Computed values

formula  case  theory  remark  shortest adsorbate–surface O–Hf distance [Å]  O-H(ads)···N hydrogen bond length (shortest, H···N) [Å]  largest Δd(O-H) on adsorption [Å]
acetylacetone (enol) adsorbed on aminated monoclinic HfO2(001), with 3.8 bridging NH2 and 3.8 bridging OH per nm²  molecularly adsorbed at 0.95 per nm²  r²SCAN+rVV10  the surface is metastable, as it has a lower form; at best metastable, as a reacted form is lower in r2SCAN+rVV10  2.47  2.26  -0.041